First-principles data

Within r²SCAN, S substituting for Ti at the (131) twin boundary in C54 TiSi2 (2.74 solute atoms per nm², with a the shortest axis and c the longest) (remark: the solute changed the boundary's structure) is found to have a d_min(S-Si) of 2.35 Å, a d_min(S-Ti) of 2.38 Å, a Bader charge qB of the S impurity of -1.17 e and an expansion normal to the boundary relative to the clean boundary of 0.12 Å.